Simulation summary

r2SCAN run on PbSnMg4O8 (space group F-43m) (remark: doubtful: it includes the strain energy of another functional's geometry) finished: energy of mixing ΔE_mix (reference states: Mg2PbO4 and Mg2SnO4, both in space group Fd-3m) = 3.870 meV per atom